DFT results

V2TeSe3 in P-3m1 by r²SCAN+D3(BJ) -> average volume per atom 21.8 Å^3/atom
tetragonal SrLiNaSiO$_{4}$ in I$\bar{4}$, No. 82, ε$_{biax}$ = -2% in the (001) plane by vdW-DF2 -> average volume per atom 12.5 Å^3/atom